formula & system & method & remark & result \\
\hline
oxygen vacancy (V_O) in amorphous indium zinc oxide with In:Zn = 1:2 & 156-atom sample no. 5 & r2SCAN + transition-state theory & a learned potential made the glass; not checked against measurements & E$_{a}$ from an Arrhenius fit of the defect diffusivity over 100–400 °C, charge state +2 0.98 eV; log10 of the frequency factor D$_{0}$ for diffusion in cm²/s, charge +2, 100–400 °C -2.0 \\
hydroxylated (-111) surface of monoclinic HfO$_{2}$ with terminal and bridging OH coverages of 2.3 and 2.3 nm⁻², respectively & HfCl4 adsorbed, 1.31 nm² cell & optB88-vdW//r2SCAN+rVV10 & not checked against measurements & adsorption energy for molecular (undissociated) adsorption, negative if favorable -2.67 eV \\
Ca-doped SrTiO$_{3}$ perovskite (4 Ca replacing Sr per 8 f.u.) & one quasi-random cell, (110) film at 0% biaxial strain, space group Pm, pseudocubic axes a ≤ b & DFT-PBEsol & the same calculation in PBEsol on the r2SCAN+rVV10 structure missed its lab check; for one orientation of the dopants & ε$_{∞}$ along a 6.06; bb component of the electronic dielectric tensor 5.54; cc component of the high-frequency dielectric tensor ε$_{∞}$ 6.06 \\
single Mo adatom on Cu(111) with 0.25 ML Ga substituted into the top layer & - & DFT-PBEsol & the same calculation in r2SCAN+rVV10 missed its lab check on metal adatoms; the added element's arrangement is assumed & E$_{ad}$, free-atom reference (negative for exothermic adsorption) -2.868 eV \\